According to HSE06 (relaxed in HSE06), substitutional Cl at the O site in amorphous InGaZnO4 (O site originally coordinated by two Ga at 1.89 and 1.89 Å and one In at 2.20 Å) (remark: a learned potential made the glass; not checked against measurements; one site in one model) has a Fermi level, counted upwards from the conduction band minimum, at which the ion takes two electrons and parts into a neutral O vacancy and a distant ion (charge +1) of 0.19 eV.
According to r²SCAN, the Cl_O defect in a-In-Ga-Zn-O with a cation ratio of In:Ga:Zn = 1:1:2 (O site, original bond lengths 1.90 Å (Ga), 2.08 Å (Zn), 2.09 Å (In), 2.25 Å (Zn)) (remark: a learned potential made the glass; not checked against measurements; one site in one model; a lower form exists; includes a lasting rearrangement of the glass) has a Fermi level, counted upwards from the conduction band minimum, at which the ion takes two electrons and parts into a neutral O vacancy and a distant ion (charge +1) of 0.26 eV.
At the r²SCAN level, F on O's site in amorphous In-Ga-Zn oxide (In:Ga:Zn = 5:1:3) (at an O site originally bonded to Ga at 1.92 Å, Zn at 2.14 Å, In at 2.26 Å, In at 2.28 Å) (remark: a learned potential made the glass; not checked against measurements; one site in one model) shows a Fermi level, counted upwards from the conduction band minimum, at which the ion takes two electrons and parts into a neutral O vacancy and a distant ion (charge +1) of 0.96 eV.
According to HSE06 (relaxed in HSE06), fluorine incorporated in place of oxygen in an amorphous In-Ga-O network (In-to-Ga ratio of 2 to 1) (threefold O site in the pristine host, with Ga at 1.81 Å and In at 2.14 and 2.28 Å) (remark: a learned potential made the glass; not checked against measurements; one site in one model) has a Fermi level, counted upwards from the conduction band minimum, at which the ion takes two electrons and parts into a neutral O vacancy and a distant ion (charge +1) of 0.93 eV.
At the DD-PBE0 level, the F_O defect in a-In-Ga-Zn-O with a cation ratio of In:Ga:Zn = 2:1:2 (oxygen site, original nearest neighbors: Ga 1.80 Å, Zn 1.96 Å, In 2.10 Å) (remark: a learned potential made the glass; not checked against measurements; one site in one model) shows a Fermi level, counted upwards from the conduction band minimum, at which the ion takes two electrons and parts into a neutral O vacancy and a distant ion (charge +1) of -0.08 eV.
According to HSE, F on O's site in amorphous In-Ga-Zn oxide (In:Ga:Zn = 3:2:1) (at an O site originally bonded to Ga at 1.85 Å, Ga at 1.88 Å, In at 2.20 Å) (remark: a learned potential made the glass; not checked against measurements; one site in one model) has a Fermi level, counted upwards from the conduction band minimum, at which the ion takes two electrons and parts into a neutral O vacancy and a distant ion (charge +1) of 0.65 eV.
At the HISS level, Cl on O's site in amorphous In-Ga-Zn oxide (In:Ga:Zn = 1:1:4) (at an O site originally bonded to Ga at 1.82 Å, Zn at 1.90 Å, Zn at 1.94 Å) (remark: a learned potential made the glass; not checked against measurements; one site in one model) shows a Fermi level, counted upwards from the conduction band minimum, at which the ion takes two electrons and parts into a neutral O vacancy and a distant ion (charge +1) of 0.37 eV.
At the HSE level, the F_O defect in a-In-Ga-Zn-O with a cation ratio of In:Ga:Zn = 1:4:1 (site-averaged) (remark: a learned potential made the glass; not checked against measurements; some of the neutral vacancies are shallow in r2SCAN, and may ionise in a larger cell) shows a Fermi level, counted upwards from the conduction band minimum, at which the ion takes two electrons and parts into a neutral O vacancy and a distant ion (charge +1) of 0.30 eV.